Task: estimate the r²SCAN result for CaMgAl [P4/nmm] (at 2 GPa).
Answer: volume 25.0 Å³ per atom

Measurements on SrSiO3 (monoclinic) find a refractive index of 1.599 (at 589 nm, smaller of two listed indices).
Q: What does HSE06+BSE give for cubic perovskite SrSiO3?
A: The n_BSE(589 nm) is 1.992.

Task: estimate the SCAN+rVV10 result for LaHgAsO [P4/nmm].
Answer: volume 20.3 Å³ per atom

Q: What does r²SCAN give for Ba2ZrS2Se2 [I4/mmm]?
A: The volume is 29.3 Å³ per atom.